Calculated properties

compound & symmetry & theory & product of resistivity and electron mean free path along the least favourable axis [×10⁻¹⁶ Ω m²] \\
\hline
Hf$_2$TaSe$_6$ & C2/m & r2SCAN+rVV10 & 226 \\